{"formula": "RbHg2AuCl8", "sg": "No. 2", "xc": "r2SCAN+rVV10", "formation energy per atom [eV per atom]": -0.96}